PdAu7Ag4 (P-1), neutral Au vacancy (site 3 of 4), 24-atom cell
functional: DFT (PBEsol)
mean density of states in a window of roughly ±0.4 eV centred on E$_F$: 0.297 states/eV per atom

CaBa$_5$Si$_{12}$ (Cm), close dopant pair
functional: r2SCAN meta-GGA
mean density of states in a window of roughly ±0.4 eV centred on E$_F$: 0.462 states/eV per atom

Zr2Al3 (Fdd2)
functional: v2-sregTM
mean density of states in a window of roughly ±0.4 eV centred on E$_F$: 0.573 states/eV per atom

CaRh6As4 (P-6m2), neutral Rh vacancy (4-fold site), 33-atom cell
functional: HSEsol
mean density of states in a window of roughly ±0.4 eV centred on E$_F$: 0.342 states/eV per atom

Sr2AgCu3P4 (P-4m2)
functional: DFT-LDA
mean density of states in a window of roughly ±0.4 eV centred on E$_F$: 0.343 states/eV per atom

Pd$_3$Sr$_2$P$_3$ (Immm)
functional: optPBE-vdW
mean density of states in a window of roughly ±0.4 eV centred on E$_F$: 0.383 states/eV per atom

In$_4$SnMnS$_8$ (R3m)
functional: HSE06 hybrid DFT
remark: not the ground state; doubtful: the result may owe much to the strain of another method's geometry
mean density of states in a window of roughly ±0.4 eV centred on E$_F$: 0.140 states/eV per atom
electron spin polarization in an energy window around E$_F$: -3.59 %
highest spin moment of any atom: 3.932 μB

WNb$_2$Se$_2$Te$_4$ (P3m1), point defect W$_\text{Te}^{0}$ (site 3 of 4), cell size N$_{atoms}$ = 36
functional: r2SCAN meta-GGA
mean density of states in a window of roughly ±0.4 eV centred on E$_F$: 0.450 states/eV per atom

fluorite-type Sn$_2$Pt (Fm$\bar{3}$m), point defect Ge$_\text{Pt}$, sublattice concentration 1/8
functional: r2SCAN+SOC
remark: doubtful
mean density of states in a window of roughly ±0.4 eV centred on E$_F$: 0.414 states/eV per atom

AlGa$_3$Ca (I4mm), point defect V$_\text{Ca}^{0}$, cell size N$_{atoms}$ = 25
functional: DFT-LDA
mean density of states in a window of roughly ±0.4 eV centred on E$_F$: 0.294 states/eV per atom

W$_3$NbS$_7$Te (P3m1), point defect P$_\text{S}$ (site 4 of 7), sublattice concentration 1/21
functional: rVV10
mean density of states in a window of roughly ±0.4 eV centred on E$_F$: 0.381 states/eV per atom

Sn6GeSi3 (R3m), neutral Si vacancy (next to 3 Si and 1 Sn), 30-atom cell
functional: DFT (PBEsol)
remark: doubtful: it relaxed to a cell whose proportions differ from the given one's by over 8%
mean density of states in a window of roughly ±0.4 eV centred on E$_F$: 0.269 states/eV per atom

Ge$_5$Si$_2$C (Pm), point defect Al$_\text{Ge}$ (site 4 of 5), dopant: Al, 2.5%
functional: HSE06 hybrid DFT
mean density of states in a window of roughly ±0.4 eV centred on E$_F$: 0.084 states/eV per atom

Ni$_7$HfAs$_2$ (I4/mmm)
functional: optB86b-vdW
mean density of states in a window of roughly ±0.4 eV centred on E$_F$: 0.470 states/eV per atom

2H-tantalum diselenide (P6$_3$/mmc), point defect I$_\text{Se}$, sublattice concentration 1/16
functional: HSE06+D3(BJ)
remark: doubtful: the cells may differ in a second way, such as a distortion that only some of them made, so their differences needn't come from the stated change
mean density of states in a window of roughly ±0.4 eV centred on E$_F$: 0.378 states/eV per atom

Ga$_6$Ti (P6$_3$/mmc), point defect Sc$_\text{Ti}$, sublattice concentration 1/6
functional: DFT (PBEsol)
mean density of states in a window of roughly ±0.4 eV centred on E$_F$: 0.383 states/eV per atom

A15 Mo$_3$Ge, point defect Ga$_\text{Mo}$, sublattice concentration 1/24
functional: DFT (PBEsol)
mean density of states in a window of roughly ±0.4 eV centred on E$_F$: 0.519 states/eV per atom

SnFe$_8$Hf$_3$ (Cm), point defect Cu$_\text{Fe}$ (site 2 of 4), sublattice concentration 1/24
functional: DFT (PBEsol)
mean density of states in a window of roughly ±0.4 eV centred on E$_F$: 0.864 states/eV per atom
electron spin polarization in an energy window around E$_F$: -7.21 %
total magnetic moment per cell: 36.12 μB
highest spin moment of any atom: 1.821 μB

CoSn$_2$ (cobalt distannide) (I4/mcm), point defect Cu$_\text{Co}$, sublattice concentration 1/8
functional: r2SCAN+rVV10
mean density of states in a window of roughly ±0.4 eV centred on E$_F$: 0.468 states/eV per atom

AuMg$_3$ (P6$_3$cm), point defect In$_\text{Au}$, sublattice concentration 1/6
functional: TM
mean density of states in a window of roughly ±0.4 eV centred on E$_F$: 0.291 states/eV per atom

L12 TiAl3 (Pm-3m), In substituting for Ti, 1 in 8
functional: DFT-LDA
mean density of states in a window of roughly ±0.4 eV centred on E$_F$: 0.552 states/eV per atom

Ge$_4$Bi$_3$InTe$_{10}$ (Pm), point defect Ge$_\text{Te}^{0}$ (site 10 of 10), cell size N$_{atoms}$ = 36
functional: HSE06 hybrid DFT
remark: doubtful: the average over energy may be far from the value at the Fermi level itself, and can even change the other way
mean density of states in a window of roughly ±0.4 eV centred on E$_F$: 0.217 states/eV per atom

SnGa$_3$Ag$_{12}$ (P4/mmm)
functional: r2SCAN meta-GGA
remark: doubtful
mean density of states in a window of roughly ±0.4 eV centred on E$_F$: 0.333 states/eV per atom

Mg2ZrPb (P4/mmm)
functional: DFT-LDA
mean density of states in a window of roughly ±0.4 eV centred on E$_F$: 0.506 states/eV per atom